First-principles data

LDA predicts that a neutral S-on-Se antisite in W4S7Se (space group P3m1) (48-atom cell, from the pure elements) (remark: doubtful: it includes the strain energy of another functional's geometry) has a formation energy of -0.69 eV. GGA-PBEsol gives Va_Ge^{×} (next to 4 Ge) in ordered Si0.125Ge0.875 (space group P-43m) (germanium-rich, 64 atoms/cell) (remark: doubtful: it includes the strain energy of another functional's geometry) a formation energy of 2.48 eV. LDA gives Va_Sc^{×} in wolframite-type ScTaO4 (space group P2/c) (24-site supercell, all Δμ = 0 relative to the elemental phases) (remark: doubtful: it includes the strain energy of another functional's geometry) a formation energy of 15.43 eV. SevenNet-0+D3(BJ) (machine-learned potential) gives Ga_In^{×} (next to 1 In and 3 Se) in ordered In0.5Ga0.5S0.75Se0.25 (space group P3m1) (in-plane strain: +1.5% biaxial, plane: (0001), cell size: 32 atoms, μi = μi(pure element)) a formation energy of -0.29 eV. SevenNet-l3i5 (machine-learned potential) gives Fe_Li^{×} (next to 1 As, 4 Fe and 4 P) in ordered LiFeP0.5As0.5 (space group Cmm2) (in-plane strain: +1% biaxial, plane: (110), cell size: 24 atoms, μi = μi(pure element)) a formation energy of 0.95 eV. GGA-PBEsol gives Va_Al^{×} in In2AlPAs2 (space group Cm) (30-site supercell, all Δμ = 0 relative to the elemental phases) (remark: doubtful) a formation energy of 3.91 eV. GGA-PBE predicts that W_Hf^{×} (site 2 of 2) in Hf2ZrW3N6 (space group P-6) (36-site supercell, all Δμ = 0 relative to the elemental phases) (remark: doubtful: it includes the strain energy of another functional's geometry) has a formation energy of 3.72 eV. PBE+D3(BJ) gives Si_Ge^{×} in GeSi2N4 (space group Cc) (28-site supercell, all Δμ = 0 relative to the elemental phases) (remark: doubtful: it includes the strain energy of another functional's geometry) a formation energy of -2.37 eV. MACE-MPA-0+D3(BJ) (machine-learned potential) gives a neutral Ga-on-Al antisite in GaAlP2 (space group R3m) (28-atom cell, from the pure elements) a formation energy of 0.33 eV. AM05 predicts that a neutral O vacancy (4-fold site) in NaLiCu2O4 (space group P-1) (24-atom cell, from the pure elements) (remark: doubtful: it includes the strain energy of another functional's geometry) has a formation energy of 1.81 eV. GGA-PBEsol predicts that Va_Ru^{×} in HfTiRuN3 (space group P3m1) (24-site supercell, all Δμ = 0 relative to the elemental phases) has a formation energy of -1.72 eV. r²SCAN gives Va_Sb^{×} in ordered InSb0.75As0.25 (space group P-43m) (32-site supercell, all Δμ = 0 relative to the elemental phases) (remark: doubtful: it includes the strain energy of another functional's geometry) a formation energy of 2.61 eV.